Simulation summary

Task: estimate the r²SCAN with semicore states result for an O atom (bonded to 1 In and 3 Zn at 1.93 to 2.15 Å) in amorphous InZnO_x (In/Zn = 1/1) (defect-free, quenched sample 6) (remark: such values missed their lab check; a learned potential made the glass).
Answer: quadrupole coupling C_Q of ¹⁷O 1.61 MHz

Q: What does r²SCAN give for an O atom (bonded to 2 In and 2 Zn; 2.88 Å from the defect) at an O vacancy (charge 0; the missing O was bonded to 2 In and 2 Zn; nearest metals In at 1.7 Å, Zn at 2.1 Å, Zn at 2.4 Å, In at 2.6 Å and Zn at 3.2 Å) in amorphous In-Zn oxide (In:Zn = 1:2) (remark: such values missed their lab check; a learned potential made the glass; it may ionize in a larger cell)?
A: The quadrupole coupling C_Q of ¹⁷O is 0.66 MHz and the field-gradient asymmetry η is 0.77.

Q: What does HSE06 on r²SCAN geometries give for an O atom (neighbours In at 2.10 Å (which has 5 O), In at 2.13 Å (4 O), In at 2.19 Å (6 O), In at 2.27 Å (7 O); 2.68 Å from the defect) at an O vacancy holding one H (charge +1; as H on metal; the missing O was bonded to 4 In; nearest metals In at 1.9 Å, In at 2.3 Å, In at 2.6 Å, In at 2.8 Å and In at 3.3 Å) in amorphous InGaO_x (In/Ga = 3/1) (remark: such values missed their lab check; a learned potential made the glass)?
A: The quadrupole coupling C_Q of ¹⁷O is 0.98 MHz and the field-gradient asymmetry η is 0.59.

Task: estimate the LAK on r²SCAN geometries result for an O atom (bonded to 3 In and 1 Ga at 1.96 to 2.26 Å) in amorphous InGaZnO4 (cooled at 3 K/ps) (defect-free, quenched sample 6) (remark: such values missed their lab check; a learned potential made the glass).
Answer: quadrupole coupling C_Q of ¹⁷O 3.43 MHz